Simulation summary

[a fit to the RPA's screening (on r2SCAN's bands)] InAlO3 in P6_3/mmc: inverse range of the dielectric screening = 1.45 Å⁻¹
[a fit to the RPA's screening (on r2SCAN's bands)] β-Li2SnO3: inverse range of the dielectric screening = 1.40 Å⁻¹
[a fit to the RPA's screening (on r2SCAN's bands)] InAsO3 in R3m: inverse range of the dielectric screening = 1.33 Å⁻¹
[a fit to the RPA's screening (on r2SCAN's bands)] MgAl2S4 in Imma: inverse range of the dielectric screening = 1.28 Å⁻¹
[a fit to the RPA's screening (on r2SCAN's bands)] GaGeO3 in P-31m: inverse range of the dielectric screening = 1.37 Å⁻¹
[a fit to the RPA's screening (on r2SCAN's bands)] MgCd4S5 in I-4: inverse range of the dielectric screening = 1.22 Å⁻¹
[a fit to the RPA's screening (on r2SCAN's bands)] ZnGaSbTe in Pmn2_1: inverse range of the dielectric screening = 1.15 Å⁻¹
[a fit to the RPA's screening (on r2SCAN's bands)] As4Se3 in Pnma: inverse range of the dielectric screening = 1.17 Å⁻¹